SiBr<sub>2</sub>Cl adsorbed on the Si-terminated (112) surface of tetragonal WSi<sub>2</sub> | rev-vdW-DF2 | net atoms-in-molecules (AIM) charge of the adsorbate -0.29 e | work-function difference between the surface with and without the adsorbate, one adsorbate per 1.24 nm² 0.36 eV | upper end of the adsorbate's harmonic vibrational spectrum 523 1/cm